tetragonal AgBa2CoN [P4/mmm], Cl substituting for N (ClN), substituted fraction x = 1/6 by r2SCAN+SOC → near-Fermi-level density of states (DOS, window half-width ≈ 0.4 eV) 0.492 states/eV per atom
(0001) rhombohedral Al4Cu2Fe surface [R-3m], slab thickness = 13.2 Å by PBEsol+DMFT → largest screened d-shell local moment in the paramagnetic phase 0.647 μ_B, largest equal-time local magnetic moment of any d shell 1.716 μ_B, effective mass enhancement 1.569
monoclinic As8Ge3SiZn4 [C2] by r2SCAN meta-GGA → near-Fermi-level density of states (DOS, window half-width ≈ 0.4 eV) 0.085 states/eV per atom, ΔH_mix relative to ZnGeAs2 (Ama2) and ZnSiAs2 (Ama2) 3.433 meV per atom
In2Ga3As3Sb2 [Cm], Te substituting for As (site 1 of 3), 1 in 9 by GAM (remark: doubtful) → ΔE_sub -0.07 eV
(010) monoclinic Pb4S3Se surface [P2_1/m], slab thickness = 4.2 Å by HSE06 hybrid DFT → calculated band-gap energy 2.35 eV
AgCu6 [Immm], (110) surface, 6.3 Å film by SG4 (remark: doubtful: it includes the strain energy of another functional's geometry) → surface energy 1.50 J m⁻²
cubic O3SeZn2 [Pn-3m] by DFT-LDA → E_f -0.23 eV atom⁻¹
tetragonal HgO2Rb2 [I4/mmm], Ga substituting for Hg (GaHg), substituted fraction x = 1/9 by r2SCAN+rVV10 → M_tot per cell 1 μ_B, highest spin magnetic moment among all atomic sites 0.139 μ_B
In4PAsSb2 [P-4m2] by GGA-PBEsol → calculated occupied-unoccupied gap 0.000 eV
CsPdCl3 [Ibam], (010) surface, 13.6 Å film by HSE06 hybrid DFT → valence band maximum below the vacuum level 6.74 eV
trigonal Ag2Co3 [P3m1], Ni substituting for Co (NiCo) (site 5 of 6), with 16.7% nickel by BLYP → near-Fermi-level density of states (DOS, window half-width ≈ 0.4 eV) 0.906 states/eV per atom, degree of spin polarisation around EF -62.80 %, M_tot per cell 8.871 μ_B, highest spin magnetic moment among all atomic sites 1.725 μ_B
monoclinic MnN3SrZr [P2_1/m] by r2SCAN meta-GGA → near-Fermi-level density of states (DOS, window half-width ≈ 0.4 eV) 0.247 states/eV per atom, degree of spin polarisation around EF 5.79 %, highest spin magnetic moment among all atomic sites 2.133 μ_B
(001) orthorhombic Br3K2Tl surface [Immm], slab thickness = 13.9 Å by SCAN+rVV10 → valence band maximum below the vacuum level 5.31 eV
(11-20) rhombohedral AlLa2Pt surface [R3m], slab thickness = 9.1 Å by r2SCAN meta-GGA → nearest-neighbor distance averaged over all atoms 2.774 Å, film thickness (nucleus to nucleus) 7.069 Å, closest atom–atom distance 2.515 Å
(001) cubic PdSSn surface [P2_13], slab thickness = 12.2 Å by SCAN+rVV10 (remark: doubtful: it includes the strain energy of another functional's geometry) → surface energy 0.89 J m⁻²
(010) monoclinic Bi2O4Zn surface [C2/m], slab thickness = 8.5 Å by r2SCAN meta-GGA → electron affinity (EA) 2.95 eV
(100) tetragonal AlIn4Sb5 surface [I-4m2], slab thickness = 6.9 Å by HSE06 hybrid DFT → calculated smallest valence-to-conduction band gap at the same k-point 1.030 eV
BaSrMgH6 [P3m1] by PBE0 → calculated band-gap energy 4.54 eV
tetragonal In5IrZr [P4/mmm] by r2SCAN meta-GGA → cell length a 4.575 Å, lattice parameter c 7.304 Å
(100) tetragonal Ag4Ti surface [I4/m], slab thickness = 16.1 Å by vdW-DF-cx → calculated band-gap energy 0.00 eV
(10-10) hexagonal AlGa2Zr6 surface [P-62m], slab thickness = 19.5 Å by OFR2 → near-Fermi-level density of states (DOS, window half-width ≈ 0.2 eV) 1.351 states/eV per atom
CuGe [P63/mmc], (10-10) surface, 13.1 Å film by HSEsol+SOC → work function φ 4.60 eV
tetragonal MoNb4 [I4/m] by r2SCAN meta-GGA → near-Fermi-level density of states (DOS, window half-width ≈ 0.2 eV) 1.123 states/eV per atom
orthorhombic Al6As4GaP3 [Imm2], neutral Ga on the As site (GaAs) (site 4 of 4), 28-atom supercell by r2SCAN+D4 (remark: doubtful: the moment doesn't fit the electron count, so bands are partly filled on this k-mesh) → M_tot per cell 1 μ_B, highest spin magnetic moment among all atomic sites 0.190 μ_B